First-principles data

Within HSE06, Rh9N2H6As9S9 [P21] is found to have a theoretical least direct gap of 1.33 eV. Within HSE06, MgBaPF [P4/nmm] is found to have a theoretical least direct gap of 2.46 eV and a theoretical band gap with spin-orbit coupling of 2.43 eV.